Computed values

RPBE gives the nickel-containing Σ = 7 (321)[-111] symmetrical tilt boundary in body-centred cubic Mo (1.08 at/nm² of solute) (remark: the same calculation in r2SCAN missed its lab check) a segregation energy from its most stable site in bulk Mo (negative if bound) (most stable site) of -1.17 eV.